DFT results

HISS predicts that C on O's site in hexagonal La2O3 [P-3m1] (net spin 0 μB at charge +6 and 1 μB at charge +5, in a metastable form at charge +6) (remark: one charge is never the lowest (negative U); an unsure charge correction; such values missed their lab check) has a vertical luminescence energy for conduction-band electron capture, initial defect charge +6 of 0.79 eV and a vertical defect-to-conduction-band transition energy, initial charge +5 of 4.91 eV.
DFT-r2SCAN gives copper in an interstitial position complexed with a carbon-on-oxygen substitution (Cu_i–C_O) in low quartz (O2Si) (spin-polarized, total moment 2 μB at charge state +1 and 1 μB at charge state 0) (remark: the spin is unsure; such energies were too low in their lab check) a vertical luminescence energy for conduction-band electron capture, initial defect charge +1 of 2.96 eV, a vertical defect-to-conduction-band transition energy, initial charge 0 of 5.35 eV, a vertical emission energy for radiative hole capture at charge state 0 of 1.26 eV and a Franck-Condon photoionization energy for hole release from charge +1 of 3.65 eV.
DFT-HSE06 gives N on O's site next to a vacancy of O in monoclinic HfO2 [P21/c] (on the O site with 3 Hf neighbours at a mean 2.08 Å and the O site with 3 Hf neighbours at a mean 2.08 Å, net spin 1 μB at charge +2 and 0 μB at charge +1, in a metastable form at charge +1) (remark: one charge is never the lowest (negative U); such energies were too low in their lab check) a vertical luminescence energy for conduction-band electron capture, initial defect charge +2 of 2.65 eV and a vertical defect-to-conduction-band transition energy, initial charge +1 of 5.05 eV.
HISS gives a silver-on-zirconium substitution (Ag_Zr) in monoclinic O2Zr [P21/c, no. 14] (spin-polarized, total moment 0 μB at charge state -1 and 1 μB at charge state -2) (remark: such values missed their lab check) a vertical luminescence energy for conduction-band electron capture, initial defect charge -1 of 2.34 eV and a vertical defect-to-conduction-band transition energy, initial charge -2 of 5.06 eV.
DFT-HSE06 gives Sn on Ti's site in anatase TiO2 [I41/amd] (net spin 1 μB at charge +1 and 0 μB at charge 0) (remark: such energies were too low in their lab check) a vertical luminescence energy for conduction-band electron capture, initial defect charge +1 of 1.73 eV.
DFT-r2SCAN predicts that a zinc-on-gallium substitution complexed with a lithium-on-gallium substitution (Zn_Ga–Li_Ga) in GaN (spin-polarized, total moment 2 μB at charge state +1 and 1 μB at charge state 0) (remark: the spin is unsure; such energies were too low in their lab check) has a vertical luminescence energy for conduction-band electron capture, initial defect charge +1 of 1.43 eV and a Franck-Condon photoionization energy for hole release from charge +1 of 0.94 eV.
DD-r2SCAN predicts that an oxygen-site vacancy complexed with an yttrium-on-aluminum substitution (V_O–Y_Al) in α-Al2O3 (spin-polarized, total moment 1 μB at charge state +3 and 0 μB at charge state +2) (remark: such values missed their lab check) has a vertical luminescence energy for conduction-band electron capture, initial defect charge +3 of 7.06 eV and a Franck-Condon photoionization energy for hole release from charge +3 of 3.09 eV.
DFT-r2SCAN gives a nitrogen–aluminum divacancy (V_N–V_Al) in AlN (N↑ − N↓ equivalent to 1 μB at q = +3 and 0 μB at q = +2, higher-lying local minimum at q = +2) (remark: the spin is unsure; may be a broken-symmetry spin state; one charge would lose its carrier to a band; such energies were too low in their lab check) a vertical luminescence energy for conduction-band electron capture, initial defect charge +3 of 4.55 eV and a Franck-Condon photoionization energy for hole release from charge +3 of 0.36 eV.
DFT-r2SCAN gives B on N's site in h-BN [P63/mmc] (net spin 0 μB at charge 0 and 1 μB at charge -1) (remark: such energies were too low in their lab check) a vertical luminescence energy for conduction-band electron capture, initial defect charge 0 of 1.68 eV, a vertical defect-to-conduction-band transition energy, initial charge -1 of 2.44 eV, a vertical emission energy for radiative hole capture at charge state -1 of 2.34 eV and a Franck-Condon photoionization energy for hole release from charge 0 of 3.10 eV.
DFT-HSE06 predicts that C on As's site next to a vacancy of Ga in zinc-blende GaAs [F-43m] (net spin 2 μB at charge -2 and 1 μB at charge -3) (remark: the pair isn't bound at some charges; such energies were too low in their lab check) has a vertical luminescence energy for conduction-band electron capture, initial defect charge -2 of 0.46 eV, a vertical defect-to-conduction-band transition energy, initial charge -3 of 0.82 eV, a vertical emission energy for radiative hole capture at charge state -3 of 0.53 eV and a Franck-Condon photoionization energy for hole release from charge -2 of 0.89 eV.
DD-r2SCAN gives Co on Si's site in 3C-SiC [F-43m] (net spin 0 μB at charge +1 and 1 μB at charge 0) (remark: a lower electronic state was found; such values missed their lab check) a vertical luminescence energy for conduction-band electron capture, initial defect charge +1 of 1.10 eV, a vertical defect-to-conduction-band transition energy, initial charge 0 of 1.93 eV, a vertical emission energy for radiative hole capture at charge state 0 of 0.67 eV and a Franck-Condon photoionization energy for hole release from charge +1 of 1.51 eV.
DFT-r2SCAN predicts that a titanium-on-yttrium substitution (Ti_Y) in cubic O3Y2 (Y site, CN = 6 (O), d_avg = 2.28 Å, M = 0 μB (q = +1), 1 μB (q = 0)) (remark: such energies were too low in their lab check) has a vertical luminescence energy for conduction-band electron capture, initial defect charge +1 of 0.32 eV and a vertical defect-to-conduction-band transition energy, initial charge 0 of 2.54 eV.